Computed values

Crystal & Space group & Theory & Result \\
\hline
AgNiCl$_4$ & #2 & r²SCAN+rVV10 & formation energy -0.82 eV/atom \\
Ti$_3$P & #62 & r²SCAN & net magnetic moment 0.00 μB/atom \\